DFT results

According to r2SCAN with semicore states, an O atom (bonded to 1 In and 3 Ga at 1.97 to 2.51 Å) in amorphous In-Ga oxide (In:Ga = 1:1) (defect-free, quenched sample 8) (remark: such values missed their lab check; a learned potential made the glass) has a quadrupole coupling C_Q of ¹⁷O of 3.98 MHz.

At the LAK on r2SCAN geometries level, an O atom (bonded to 3 In at 2.09 to 2.11 Å) in amorphous indium zinc oxide with an atomic In:Zn ratio of 2:1 (defect-free quenched configuration #4) (remark: such values missed their lab check; a learned potential made the glass) shows a quadrupole coupling C_Q of ¹⁷O of 4.14 MHz.

At the LAK on r2SCAN geometries level, an O atom (bonded to 1 In, 1 Ga and 1 Zn; to 2 In, 1 Ga and 1 Zn without the defect; 2.98 Å from the defect) at an O vacancy (charge +2; the missing O was bonded to 2 In and 1 Zn; nearest metals Zn at 2.4 Å, Zn at 2.6 Å, In at 2.7 Å, In at 3.0 Å and In at 3.1 Å) in amorphous InGaZnO_x (In/Ga/Zn molar ratio 2/1/3) (remark: such values missed their lab check; a learned potential made the glass) shows a quadrupole coupling C_Q of ¹⁷O of 3.52 MHz.

According to HSE06 on r2SCAN geometries, an O atom (bonded to 2 Ga and 1 Zn; 2.29 Å from the defect) at interstitial H (charge -1; as H on metal; nearest metals Ga at 1.6 Å, Zn at 1.8 Å, Ga at 2.9 Å, Ga at 3.2 Å and In at 3.4 Å) in amorphous InGaZnO_x (In/Ga/Zn molar ratio 3/2/1) (remark: such values missed their lab check; a learned potential made the glass; usually not the lowest form at this charge) has a quadrupole coupling C_Q of ¹⁷O of 5.32 MHz.

According to HSE06 on r2SCAN geometries, an O atom (bonded to 1 Ga and 2 Zn; 3.01 Å from the defect) at interstitial H (charge -1; as a hydroxyl; nearest metals Zn at 2.6 Å, In at 2.7 Å, Ga at 2.8 Å, In at 2.9 Å and In at 2.9 Å) in amorphous In-Ga-Zn oxide (In:Ga:Zn = 5:1:6) (remark: such values missed their lab check; a learned potential made the glass; it may ionize in a larger cell; metals trap two of the electrons, and in HSE06 such forms are almost never as stable as charge +1) has a quadrupole coupling C_Q of ¹⁷O of 3.22 MHz.

At the r2SCAN with semicore states level, an O atom (bonded to 3 In and 1 Ga at 1.88 to 2.61 Å) in amorphous InGaZnO_x (In/Ga/Zn molar ratio 4/1/1) (defect-free quenched configuration #6) (remark: such values missed their lab check; a learned potential made the glass; the sign means little, as η is near 1) shows a quadrupole coupling C_Q of ¹⁷O of 2.01 MHz.

At the r²SCAN level, an O atom (bonded to 3 In and 1 Ga; 2.79 Å from the defect) at an O vacancy with one H 4.1 Å away (charge -1; as H on metal; the missing O was bonded to 1 In and 2 Ga; the metals nearest to the vacant site are In at 1.6 Å, In at 1.6 Å, In at 2.9 Å, In at 3.2 Å and Ga at 3.5 Å) in amorphous In-Ga oxide (In:Ga = 2:1) (remark: such values missed their lab check; a learned potential made the glass; metals trap two of the electrons, and in HSE06 such forms are almost never as stable as charge +1) shows a quadrupole coupling C_Q of ¹⁷O of 2.66 MHz and a field-gradient asymmetry η of 0.75.

At the r²SCAN level, an O atom (bonded to 2 Ga and 1 Zn; 2.95 Å from the defect) at an O vacancy holding one H (charge +1; as H on metal; the missing O was bonded to 1 Ga and 2 Zn; nearest metals Ga at 1.7 Å, Zn at 2.0 Å, Zn at 2.2 Å, Zn at 2.9 Å and Zn at 3.8 Å) in amorphous Ga-Zn oxide (Ga:Zn = 1:1) (remark: such values missed their lab check; a learned potential made the glass) shows a quadrupole coupling C_Q of ¹⁷O of 4.69 MHz and a field-gradient asymmetry η of 0.59.

At the HSE06 on r2SCAN geometries level, an O atom (bonded to 1 In and 2 Zn; 3.20 Å from the defect) at interstitial H (charge -1; as H on metal; nearest metals Zn at 1.6 Å, Zn at 1.7 Å, In at 3.3 Å, Zn at 3.5 Å and In at 3.6 Å) in amorphous indium zinc oxide with an atomic In:Zn ratio of 1:1 (remark: such values missed their lab check; a learned potential made the glass; usually not the lowest form at this charge) shows a quadrupole coupling C_Q of ¹⁷O of 5.23 MHz.

At the HSE06 on r2SCAN geometries level, an O atom (bonded to 4 Zn; 3.33 Å from the defect) at interstitial H (charge -1; as a hydroxyl; nearest metals Zn at 2.5 Å, Zn at 2.6 Å, Zn at 2.7 Å, Zn at 2.8 Å and Zn at 2.9 Å) in amorphous gallium zinc oxide with an atomic Ga:Zn ratio of 1:5 (remark: such values missed their lab check; a learned potential made the glass; metals trap two of the electrons, and in HSE06 such forms are almost never as stable as charge +1; includes a lasting rearrangement of the glass) shows a quadrupole coupling C_Q of ¹⁷O of 1.38 MHz.

At the HSE06 on r2SCAN geometries level, an O atom (bonded to 3 In and 1 Zn; 3.61 Å from the defect) at an O vacancy holding one H (charge +1; as H on metal; the missing O was bonded to 2 In, 1 Ga and 1 Zn; nearest metals Ga at 1.8 Å, Zn at 2.3 Å, In at 2.6 Å, In at 2.9 Å and In at 3.1 Å) in amorphous InGaZnO_x (In/Ga/Zn molar ratio 3/1/1) (remark: such values missed their lab check; a learned potential made the glass) shows a quadrupole coupling C_Q of ¹⁷O of 2.35 MHz.

According to LAK on r2SCAN geometries, an O atom (bonded to 2 In and 1 Ga; 3.62 Å from the defect) at an O vacancy holding two H (charge +2; as one H on metal and a hydroxyl; the missing O was bonded to 3 In and 1 Ga; nearest metals Ga at 2.0 Å, In at 2.1 Å, In at 2.2 Å, In at 2.4 Å and In at 3.6 Å) in amorphous indium gallium oxide with an atomic In:Ga ratio of 3:1 (remark: such values missed their lab check; a learned potential made the glass) has a quadrupole coupling C_Q of ¹⁷O of 3.72 MHz.

At the r2SCAN with semicore states level, an O atom (bonded to 1 Ga and 3 Zn at 1.84 to 2.28 Å) in amorphous gallium zinc oxide with an atomic Ga:Zn ratio of 1:2 (defect-free quenched configuration #3) (remark: such values missed their lab check; a learned potential made the glass) shows a quadrupole coupling C_Q of ¹⁷O of 2.43 MHz.

According to LAK on r2SCAN geometries, an O atom (bonded to 4 In at 2.11 to 2.21 Å) in amorphous InGaZnO_x (In/Ga/Zn molar ratio 5/1/3) (defect-free quenched configuration #5) (remark: such values missed their lab check; a learned potential made the glass) has a quadrupole coupling C_Q of ¹⁷O of 2.10 MHz.

According to LAK on r2SCAN geometries, an O atom (bonded to 2 In and 1 Zn; to 3 In and 1 Zn without the defect; 3.14 Å from the defect) at interstitial H (charge -1; as a hydroxyl; nearest metals In at 2.4 Å, Zn at 2.5 Å, In at 2.7 Å, In at 2.9 Å and In at 2.9 Å) in amorphous indium zinc oxide with an atomic In:Zn ratio of 5:1 (remark: such values missed their lab check; a learned potential made the glass; it may ionize in a larger cell; metals trap two of the electrons, and in HSE06 such forms are almost never as stable as charge +1) has a quadrupole coupling C_Q of ¹⁷O of 3.22 MHz.

According to r2SCAN with semicore states, an O atom (bonded to 3 Ga at 1.85 to 1.97 Å) in amorphous gallium zinc oxide with an atomic Ga:Zn ratio of 5:1 (defect-free quenched configuration #3) (remark: such values missed their lab check; a learned potential made the glass) has a quadrupole coupling C_Q of ¹⁷O of 3.48 MHz.

According to r2SCAN with semicore states, an O atom (bonded to 2 In and 2 Ga at 1.85 to 2.63 Å) in amorphous indium gallium oxide with an atomic In:Ga ratio of 1:2 (defect-free quenched configuration #6) (remark: such values missed their lab check; a learned potential made the glass) has a quadrupole coupling C_Q of ¹⁷O of 3.93 MHz.

At the r²SCAN level, an O atom (neighbours In at 2.13 Å (which has 6 O), In at 2.17 Å (6 O), In at 2.21 Å (5 O), In at 2.31 Å (6 O); 2.37 Å from the defect) at an O vacancy holding one H (charge +1; as H on metal; the missing O was bonded to 4 In; nearest metals In at 2.0 Å, In at 2.4 Å, In at 2.5 Å, In at 2.6 Å and In at 3.4 Å) in amorphous-phase In2O3 (remark: such values missed their lab check; a learned potential made the glass) shows a quadrupole coupling C_Q of ¹⁷O of 1.10 MHz and a field-gradient asymmetry η of 0.24.

At the HSE06 on r2SCAN geometries level, an O atom (bonded to 1 In and 2 Ga; 3.89 Å from the defect) at an O vacancy holding one H (charge -1; as H on metal; the missing O was bonded to 1 In and 2 Ga; nearest metals In at 1.8 Å, Ga at 2.0 Å, Ga at 2.2 Å, Ga at 3.3 Å and Ga at 3.5 Å) in amorphous indium gallium oxide with an atomic In:Ga ratio of 1:5 (remark: such values missed their lab check; a learned potential made the glass; metals trap two of the electrons, and in HSE06 such forms are almost never as stable as charge +1) shows a quadrupole coupling C_Q of ¹⁷O of 6.15 MHz.

At the HSE06 on r2SCAN geometries level, an O atom (bonded to 2 In and 1 Zn; 2.93 Å from the defect) at an O vacancy holding one H (charge -1; as H on metal; the missing O was bonded to 2 In, 1 Ga and 1 Zn; nearest metals Zn at 1.9 Å, In at 2.3 Å, In at 2.3 Å, Ga at 2.5 Å and In at 3.4 Å) in amorphous InGaZnO_x (In/Ga/Zn molar ratio 1/2/1) (remark: such values missed their lab check; a learned potential made the glass; it may ionize in a larger cell; metals trap two of the electrons, and in HSE06 such forms are almost never as stable as charge +1) shows a quadrupole coupling C_Q of ¹⁷O of 5.16 MHz.

According to r²SCAN, an O atom (bonded to 1 In and 2 Ga; 2.94 Å from the defect) at interstitial H (charge -1; as a hydroxyl; nearest metals Ga at 2.5 Å, Ga at 2.7 Å, In at 2.7 Å, In at 2.7 Å and Zn at 2.8 Å) in amorphous InGaZnO_x (In/Ga/Zn molar ratio 1/4/1) (remark: such values missed their lab check; a learned potential made the glass; metals trap two of the electrons, and in HSE06 such forms are almost never as stable as charge +1; includes a lasting rearrangement of the glass) has a quadrupole coupling C_Q of ¹⁷O of 4.26 MHz and a field-gradient asymmetry η of 0.49.

At the HSE06 on r2SCAN geometries level, an O atom (bonded to 2 In, 1 Ga and 1 Zn; to 3 In and 1 Ga without the defect; 4.00 Å from the defect) at interstitial H (charge +1; as a hydroxyl; nearest metals Zn at 2.5 Å, In at 2.7 Å, In at 2.8 Å, In at 2.8 Å and In at 3.4 Å) in amorphous InGaZnO_x (In/Ga/Zn molar ratio 10/1/1) (remark: such values missed their lab check; a learned potential made the glass) shows a quadrupole coupling C_Q of ¹⁷O of 3.20 MHz.

At the r²SCAN level, an O atom (bonded to 2 In and 2 Zn; 3.44 Å from the defect) at an O vacancy with one H 4.3 Å away (charge -1; as H on metal; the missing O was bonded to 2 In and 2 Zn; the metals nearest to the vacant site are In at 1.7 Å, Zn at 1.9 Å, Zn at 2.0 Å, Zn at 2.6 Å and Zn at 3.3 Å) in amorphous InGaZnO_x (In/Ga/Zn molar ratio 1/1/2) (remark: such values missed their lab check; a learned potential made the glass; it may ionize in a larger cell; metals trap two of the electrons, and in HSE06 such forms are almost never as stable as charge +1; includes a lasting rearrangement of the glass) shows a quadrupole coupling C_Q of ¹⁷O of 2.92 MHz and a field-gradient asymmetry η of 0.07.

According to HSE06 on r2SCAN geometries, an O atom (neighbours Ga at 1.88 Å (which has 5 O), Ga at 1.91 Å (6 O), Ga at 1.93 Å (4 O), Ga at 2.32 Å (5 O); 2.46 Å from the defect) at interstitial H (charge -1; as H on metal; nearest metals Ga at 1.6 Å, Ga at 2.8 Å, Ga at 2.9 Å, Ga at 3.0 Å and Ga at 3.2 Å) in amorphous-phase Ga2O3 (remark: such values missed their lab check; a learned potential made the glass; usually not the lowest form at this charge) has a quadrupole coupling C_Q of ¹⁷O of 2.23 MHz and a field-gradient asymmetry η of 0.79.

According to r²SCAN, an O atom (bonded to 1 In and 2 Zn; 3.90 Å from the defect) at interstitial H (charge -1; as a hydroxyl; nearest metals Zn at 2.3 Å, Zn at 2.4 Å, In at 2.4 Å, Zn at 2.5 Å and Ga at 3.3 Å) in amorphous InGaZnO_x (In/Ga/Zn molar ratio 2/1/2) (remark: such values missed their lab check; a learned potential made the glass; it may ionize in a larger cell; metals trap two of the electrons, and in HSE06 such forms are almost never as stable as charge +1) has a quadrupole coupling C_Q of ¹⁷O of 5.98 MHz and a field-gradient asymmetry η of 0.56.

At the HSE06 on r2SCAN geometries level, an O atom (bonded to 2 In and 2 Zn; 2.75 Å from the defect) at an O vacancy holding one H (charge -1; as H on metal; the missing O was bonded to 1 In and 3 Zn; nearest metals Zn at 1.9 Å, Zn at 2.0 Å, Zn at 2.1 Å, In at 2.6 Å and Zn at 3.1 Å) in amorphous indium zinc oxide with an atomic In:Zn ratio of 1:5 (remark: such values missed their lab check; a learned potential made the glass; metals trap two of the electrons, and in HSE06 such forms are almost never as stable as charge +1) shows a quadrupole coupling C_Q of ¹⁷O of 2.04 MHz.

According to HSE06 on r2SCAN geometries, an O atom (bonded to 1 In, 1 Ga and 1 Zn; 2.08 Å from the defect) at interstitial H (charge +1; as a hydroxyl; nearest metals Ga at 2.3 Å, Zn at 2.5 Å, In at 2.6 Å, Ga at 3.0 Å and In at 3.2 Å) in amorphous In-Ga-Zn oxide (In:Ga:Zn = 2:3:1) (remark: such values missed their lab check; a learned potential made the glass) has a quadrupole coupling C_Q of ¹⁷O of -4.48 MHz.

According to HSE06 on r2SCAN geometries, an O atom (bonded to 1 In and 2 Ga; to 2 In and 1 Ga without the defect; 2.87 Å from the defect) at an O vacancy holding two H (charge +2; as one H on metal and a hydroxyl; the missing O was bonded to 2 In and 2 Zn; nearest metals In at 2.1 Å, In at 2.1 Å, Zn at 2.2 Å, Zn at 2.5 Å and Ga at 3.4 Å) in amorphous InGaZnO4 (cooled at 3 K/ps) (remark: such values missed their lab check; a learned potential made the glass) has a quadrupole coupling C_Q of ¹⁷O of 4.88 MHz.

At the LAK on r2SCAN geometries level, an O atom (bonded to 4 Zn; 3.89 Å from the defect) at an O vacancy holding two H (charge 0; as two H on metals; the missing O was bonded to 1 In and 3 Zn; nearest metals In at 2.0 Å, Zn at 2.1 Å, Zn at 2.1 Å, Zn at 2.3 Å and In at 3.3 Å) in amorphous indium zinc oxide with an atomic In:Zn ratio of 1:3 (remark: such values missed their lab check; a learned potential made the glass) shows a quadrupole coupling C_Q of ¹⁷O of 3.35 MHz.

According to LAK on r2SCAN geometries, an O atom (bonded to 1 In and 3 Zn; 3.46 Å from the defect) at an O vacancy with one H 2.3 Å away (charge -1; as H on metal; the missing O was bonded to 1 Ga and 3 Zn; the metals nearest to the vacant site are Ga at 1.5 Å, Zn at 1.7 Å, Zn at 1.7 Å, Zn at 2.6 Å and In at 3.4 Å) in amorphous InGaZnO_x (In/Ga/Zn molar ratio 1/3/6) (remark: such values missed their lab check; a learned potential made the glass; metals trap two of the electrons, and in HSE06 such forms are almost never as stable as charge +1) has a quadrupole coupling C_Q of ¹⁷O of -2.04 MHz.

At the HSE06 on r2SCAN geometries level, an O atom (of a hydroxyl; neighbours Zn at 2.01 Å (which has 4 O), Zn at 2.06 Å (3 O), Zn at 2.08 Å (5 O); H at 1.025 Å; 1.03 Å from the defect) at interstitial H (charge -1; as a hydroxyl; nearest metals Zn at 2.3 Å, Zn at 2.5 Å, Zn at 2.5 Å, Zn at 2.6 Å and Zn at 2.9 Å) in amorphous InGaZnO_x (In/Ga/Zn molar ratio 1/1/4) (remark: such values missed their lab check; a learned potential made the glass; metals trap two of the electrons, and in HSE06 such forms are almost never as stable as charge +1; includes a lasting rearrangement of the glass) shows a quadrupole coupling C_Q of ¹⁷O of -2.72 MHz and a field-gradient asymmetry η of 0.41.

At the LAK on r2SCAN geometries level, an O atom (bonded to 3 In; 3.82 Å from the defect) at an O vacancy with one H 4.2 Å away (charge -1; as H on metal; the missing O was bonded to 2 In and 2 Zn; the metals nearest to the vacant site are In at 1.6 Å, Zn at 2.0 Å, Zn at 2.5 Å, In at 3.1 Å and Zn at 3.3 Å) in amorphous indium zinc oxide with an atomic In:Zn ratio of 1:2 (remark: such values missed their lab check; a learned potential made the glass; it may ionize in a larger cell; metals trap two of the electrons, and in HSE06 such forms are almost never as stable as charge +1; the sign means little, as η is near 1) shows a quadrupole coupling C_Q of ¹⁷O of 3.20 MHz.